gas-phase dissociation GeCl2(SMe2) → GeCl(SMe2) + Cl
functional: CCSD(T)//ωB97X-D3(BJ)
remark: not checked against measurements
bond dissociation energy (BDE) at 0 K: 4.00 eV

gas-phase dissociation Si(nBu)Cl3 → Si(nBu)Cl2 + Cl
functional: CCSD(T)//ωB97X-D3(BJ)
remark: not checked against measurements
bond dissociation energy (BDE) at 0 K: 4.82 eV

gas-phase SnF₄(OH₂) fragmentation yielding SnF₄ and H₂O
functional: CCSD(T)//ωB97X-D3(BJ)
remark: not checked against measurements
bond dissociation energy (BDE) at 0 K: 0.68 eV

gas-phase dissociation SeMe(NEt2) → SeMe + NEt2
functional: B2GP-PLYP-D3(BJ)//ωB97X-D3(BJ)
remark: not checked against measurements
bond dissociation energy (BDE) at 0 K: 1.99 eV

gas-phase dissociation SnEt2Cl2 → SnEtCl2 + C2H5
functional: CCSD(T)//ωB97X-D3(BJ)
remark: not checked against measurements
bond dissociation energy (BDE) at 0 K: 2.78 eV

gas-phase dissociation AsH(NEt2)2 → AsH(NEt2) + NEt2
functional: ωB97M-V//ωB97X-D3(BJ)
remark: not checked against measurements
bond dissociation energy (BDE) at 0 K: 2.21 eV

gas-phase dissociation BH(tBu)2 → BH(tBu) + tBu
functional: ωB97M-V//ωB97X-D3(BJ)
remark: not checked against measurements
bond dissociation energy (BDE) at 0 K: 4.03 eV

mono-THF adduct Co(CO)2(NO)(thf) dissociating in the gas phase to Co(CO)2(NO) and free tetrahydrofuran, thf: tetrahydrofuran
functional: PBE0-D3(BJ)//ωB97X-D3(BJ)
remark: not checked against measurements
bond dissociation energy (BDE) at 0 K: 0.73 eV

gas-phase dissociation MgPhCl → MgCl + Ph
functional: r2SCAN-D4//ωB97X-D3(BJ)
remark: not checked against measurements
bond dissociation energy (BDE) at 0 K: 2.77 eV

gas-phase dissociation Nb(O)Et3 → Nb(O)Et2 + C2H5
functional: r2SCAN-D4//ωB97X-D3(BJ)
remark: not checked against measurements
bond dissociation energy (BDE) at 0 K: 2.49 eV

gas-phase dissociation Sc(NH2)(OiPr)2 → Sc(OiPr)2 + NH2
functional: r2SCAN-D4//ωB97X-D3(BJ)
remark: not checked against measurements
bond dissociation energy (BDE) at 0 K: 4.04 eV

gas-phase dissociation SbCl2(NEt2) → SbCl2 + NEt2
functional: CCSD(T)//ωB97X-D3(BJ)
remark: not checked against measurements
bond dissociation energy (BDE) at 0 K: 2.48 eV

gas-phase Mn(CF₃)(CO)₅ fragmentation yielding Mn(CF₃)(CO)₄ and CO
functional: PBE0-D3(BJ)//ωB97X-D3(BJ)
remark: not checked against measurements
bond dissociation energy (BDE) at 0 K: 1.57 eV